[r²SCAN] FePtGe2 in Pmn2_1, no. 31: enthalpy of formation = -0.20 eV atom⁻¹
[HSEsol] TlYP2Se6 in P2_1, no. 4: atomic volume = 25.7 Å³/atom
[r2SCAN+rVV10] Sr2CrCl6 in P-1, no. 2: enthalpy of formation = -2.39 eV atom⁻¹
[r²SCAN] HfNiB in Pnma, no. 62: G = 123.4 GPa, Young's modulus E = 311 GPa